Simulation summary

compound, space group, measured, functional, remark, result
NiMo2O7, P6_3/mmc, -, r2SCAN+U, -, energy of formation -1.77 eV per atom
Mg3ZnBeSe5, P1, -, r2SCANh, -, calculated band gap 3.71 eV
EuHfP2, R-3m, -, r²SCAN, -, energy of formation -1.52 eV per atom
KNiO2, Cmcm, -, r²SCAN, the magnetic order is undecided, net moment 0.25 μB per atom
K2MnTe2, Ibam, -, HSE06, -, calculated least direct gap 3.42 eV
AgSrTeF, P4/nmm, -, r2SCAN+rVV10, -, volume 22.3 Å³ per atom
Zr3TaOs3Si2, P-62m, -, r²SCAN, -, net moment 0.00 μB per atom
Nb2CoRhB2, Pmc21, -, r²SCAN, -, energy of formation -0.55 eV per atom
Ta2RhIrSn2, Pmma, -, r²SCAN, -, volume 17.2 Å³ per atom
β-copper iodide, P-3m1, CuI (F-43m): cohesive energy = 2.66 eV per atom (heats of formation); CuI (phase not stated): density = 5.67 g/cm³ (cubic crystals), r2SCAN+rVV10, -, density 6.04 g/cm³; energy above competing phases 14 meV/atom; cohesive energy 2.97 eV/atom
Na3ScO3, P63/mcm, -, r²SCAN, -, net moment 0.00 μB per atom
MgFeO2, I4_1/amd, -, PBE+U, -, density 4.55 g/cm³
Lu3Ta2O9(OH), Pc, -, r2SCANh, -, calculated least direct gap 5.12 eV; density 9.41 g/cm³; energy above competing phases 21 meV/atom
Nd2ZnGa, Fm-3m, -, r²SCAN, -, volume 25.0 Å³ per atom
Rb2AuRhCl6, Fm-3m, -, HSE06, -, calculated least direct gap 1.69 eV
LiFeSiO4, Pc, -, r2SCAN+U, -, calculated band gap 3.40 eV